Computed values

[WO(O2)2(OH)(H2O)]- in aqueous media, distorted pentagonal bipyramidal, singlet, ligand bound by 4 O; ligand, in any protonation state: peroxide
functional: B3LYP-D4/C-PCM with no outer waters
shortest bond length from W to the ligand's O: 1.963 Å
longest bond length from W to the ligand's O: 1.976 Å
bond length from W to oxo: 1.723 Å
bond length from W to hydroxide: 1.965 Å
bond length from W to water: 2.478 Å